DFT results

monoclinic Ag2PtNiO4 in No. 10, [010] axis strained uniaxially by -3% by LDA (remark: doubtful: the gap is so narrow that the bands may be crossed or inverted) => computed smallest direct gap 0.398 eV
rhombohedral PbCsBr3 in No. 167, biaxial ε_∥ = -1.5%, (0001) plane by ωB97X => computed smallest direct gap 6.670 eV, energy relative to the unstrained cell 1.831 meV/atom, mean in-plane stress, positive in tension -0.469 GPa
VRuBi in F-43m by HSE06 => computed smallest direct gap 1.640 eV
perovskite MgKF3, sheared by +1.12% between the [001] and [110] axes by HSEsol => computed smallest direct gap 9.837 eV, energy relative to the unstrained cell 0.247 meV/atom, shear stress 0.561 GPa
monoclinic Cu4Tl2KRbTe4 in No. 12 by HSE06 => computed smallest direct gap 1.216 eV
orthorhombic ordered Ga0.5Al0.5Sb in No. 25 by AM05 => computed smallest direct gap 0.686 eV
B4P3N in Imm2, +2% biaxial strain in the (010) plane by HSE06 => computed smallest direct gap 1.205 eV
AcF2I in P-3m1 by LDA => computed smallest direct gap 4.184 eV